Compound	Method	Remark	Result
one Cr atom on substrate-free monolayer 1H-MoS2 with an isolated O_S point defect in the top S sublayer	rev-vdW-DF2 on r²SCAN+rVV10 geometries	the same calculation in r2SCAN+rVV10 missed its lab check; the path crosses beside the opening	ΔETS for atom permeation, referenced to the gas-phase atom 0.84 eV; transition-state energy for passing through the sheet, relative to an adatom on the pristine sheet 2.22 eV
one Rh adatom on free-standing monolayer 1H-MoS2 with two S vacancies, one per face at the closest possible separation, under 4% biaxial tensile strain	rev-vdW-DF2 on r²SCAN+rVV10 geometries	the same calculation in r2SCAN+rVV10 missed its lab check; may not be converged	ΔETS for atom permeation, referenced to the gas-phase atom -4.98 eV; transition-state energy for passing through the sheet, relative to an adatom on the pristine sheet -1.42 eV
one Ta atom on a free-standing pristine MoSe2 monolayer with the trigonal prismatic 1H structure	RPBE on r²SCAN+rVV10 geometries	the same calculation in r2SCAN+rVV10 missed its lab check; the top is a crossing of two electronic states; the highest hop lies on one face, not in the crossing	ΔETS for atom permeation, referenced to the gas-phase atom -1.34 eV
K single atom + V_Se(top) + V_Se(bottom), same column, in free-standing 1H-WSe2 monolayer	rev-vdW-DF2 on r²SCAN+rVV10 geometries	the same calculation in r2SCAN+rVV10 missed its lab check; the top is a crossing of two electronic states; the highest hop lies on one face, not in the crossing	ΔETS for atom permeation, referenced to the gas-phase atom 4.30 eV; transition-state energy for passing through the sheet, relative to an adatom on the pristine sheet 5.19 eV
one Cr atom on free-standing graphene with a six-atom hole (one ring) whose 6 rim atoms each carry one F	HSE06+rVV10 on r²SCAN+rVV10 geometries	the same calculation in r2SCAN+rVV10 missed its lab check	ΔETS for atom permeation, referenced to the gas-phase atom 0.38 eV; transition-state energy for passing through the sheet, relative to an adatom on the pristine sheet 0.63 eV
Mg/1T-SnS2 monolayer with one upper-face S monovacancy (one Mg atom, no substrate)	HSE06+rVV10 on r²SCAN+rVV10 geometries	the same calculation in r2SCAN+rVV10 missed its lab check	ΔETS for atom permeation, referenced to the gas-phase atom -1.48 eV; transition-state energy for passing through the sheet, relative to an adatom on the pristine sheet 0.69 eV
one Cu atom on free-standing monolayer 1H-MoS2 with O in place of both S atoms of one column	rev-vdW-DF2 on r²SCAN+rVV10 geometries	the same calculation in r2SCAN+rVV10 missed its lab check	ΔETS for atom permeation, referenced to the gas-phase atom 2.72 eV; transition-state energy for passing through the sheet, relative to an adatom on the pristine sheet 4.07 eV
Nb adatom on free-standing single-layer hexagonal BN with a four-atom vacancy (one N plus its three nearest neighbours) whose 6 rim atoms are singly H-terminated	r²SCAN+rVV10	this method missed its lab check	ΔETS for atom permeation, referenced to the gas-phase atom -0.04 eV; energy change on moving one Nb atom from the bulk to the transition state for crossing the sheet 6.73 eV; transition-state energy for passing through the sheet, relative to an adatom on the pristine sheet 0.89 eV
one Mo atom on free-standing monolayer 1H-MoS2 with one S vacancy in the top face, under 2% biaxial tensile strain	RPBE on r²SCAN+rVV10 geometries	the same calculation in r2SCAN+rVV10 missed its lab check; the top is a crossing of two electronic states	ΔETS for atom permeation, referenced to the gas-phase atom -0.64 eV; transition-state energy for passing through the sheet, relative to an adatom on the pristine sheet 0.38 eV
isolated Y atom on substrate-free 1H-WS2 single layer with two side-by-side through-thickness S divacancies	RPBE on r²SCAN+rVV10 geometries	the same calculation in r2SCAN+rVV10 missed its lab check	ΔETS for atom permeation, referenced to the gas-phase atom -0.44 eV; transition-state energy for passing through the sheet, relative to an adatom on the pristine sheet 0.79 eV
K single atom + V_Te(top) + V_Te(bottom), same column, in free-standing 1H-MoTe2 monolayer	rev-vdW-DF2 on r²SCAN+rVV10 geometries	the same calculation in r2SCAN+rVV10 missed its lab check; the highest hop lies on one face, not in the crossing	ΔETS for atom permeation, referenced to the gas-phase atom 0.73 eV; transition-state energy for passing through the sheet, relative to an adatom on the pristine sheet 1.93 eV
one Bi atom on free-standing graphene with a hexavacancy (one ring removed)	rev-vdW-DF2 on r²SCAN+rVV10 geometries	the same calculation in r2SCAN+rVV10 missed its lab check; the top is a crossing of two electronic states	ΔETS for atom permeation, referenced to the gas-phase atom -5.70 eV; transition-state energy for passing through the sheet, relative to an adatom on the pristine sheet -5.52 eV